At the r²SCAN level, Fe₂HfSi₂ (I4/mmm, #139) shows a sizes of spin moments (with spin-orbit coupling, Fe) of 2.50 μB.
At the r²SCAN level, In₃Pd₄Sr₂Zn (P4̄m2, #115) shows a unscreened plasma energy of free electrons of 4.68 eV, a least unscreened plasma energy over polarisations of 3.29 eV, a lowest plasmon of 10.54 eV, a plasmonic quality −ε1/ε2 at 633 nm of 1.1, a sunlight absorbed by an opaque piece of 30 % and a daylight through a 10 nm film of 43 %.